First-principles data

r2SCAN+rVV10 predicts that a (100)-oriented O₆Sn₃W surface (C2/c) (outermost layer 0.5 Sn (out of Sn₂O), subsurface a half layer of O, a half layer of O, O, Sn₁.₅O (out of Sn₂O) and SnW, from the bulk band edges) has an electron affinity (EA) of 3.4 eV.
hybrid DFT (HSE06) predicts that a (010)-oriented marcasite-type RuTe₂ surface (outermost layer Te, subsurface Ru, from the bulk band edges) has an electron affinity (EA) of 3.7 eV.
DFT (r2SCAN) predicts that a (011)-oriented orthorhombic GaLaO₃ surface (Pnma) (outermost layer a half layer of O, subsurface a half layer of Ga, a half layer of O and LaO, from the bulk band edges) has an electron affinity (EA) of 2.5 eV.
DFT (r2SCAN) gives a (0001)-oriented Ir₂P₂Sr surface (P3₂21) (outermost layer a half layer of Ir, subsurface P, from the bulk band edges) an electron affinity (EA) of 3.6 eV.
r2SCAN+rVV10 gives a (110)-oriented BeTe₄Zn₃ surface (I-42m) (outermost layer ZnBeTe₂, subsurface Te, from the bulk band edges) an electron affinity (EA) of 3.1 eV.
hybrid DFT (HSE06) predicts that a (110)-oriented LaO₈V₂Y surface (I-4m2) (outermost layer 2 O, subsurface YV, from the bulk band edges) has an electron affinity (EA) of 4.5 eV.
DFT (r2SCAN) predicts that a (010)-oriented Bi₂O₆W surface (C2/m) (outermost layer Bi2O6W, subsurface Bi2O6W, from the bulk band edges) has an electron affinity (EA) of 4.2 eV.
r2SCAN+rVV10 gives a (0001)-oriented Ga₂HgSe₂ surface (R-3m) (outermost layer Se, subsurface Ga, from the bulk band edges) an electron affinity (EA) of 3.9 eV.
hybrid DFT (HSE06) predicts that a (11-1)-oriented Cd₂Se₃TeZn₂ surface (C2) (outermost layer CdSe, subsurface ZnSe, from the bulk band edges) has an electron affinity (EA) of 4.2 eV.
r2SCAN+U gives a (101)-oriented F₅K₂Ti surface (Pnma) (outermost layer 2 K, subsurface KF₂, from the bulk band edges) an electron affinity (EA) of 0.9 eV.
hybrid DFT (HSE06) gives the (210) surface of luzonite-type InGa3P4 (P-43m) (ending in half a plane of Ga over P, from the bulk band edges) an electron affinity (EA) of 3.4 eV.
hybrid DFT (HSE06) predicts that a (11-20)-oriented CCdN₂ surface (R-3m) (outermost layer CCdN2, subsurface CCdN2, from the bulk band edges) has an electron affinity (EA) of 1.9 eV.